Simulation summary

| compound | case | functional | spread of the onset of absorption between polarisations [eV] | absorption coefficient at 589 nm [per μm] | limiting solar efficiency of a film 500 nm thick [%] | electronic permittivity by independent particles | Abbe number |
|---|---|---|---|---|---|---|---|
| alpha-O3SiSr | gap: HSE06, wavelength: 589, thickness: 500 | r²SCAN with independent particles and HSE06's gap | 0.24 | 0.00 | 0.0 | 2.58 | 70.2 |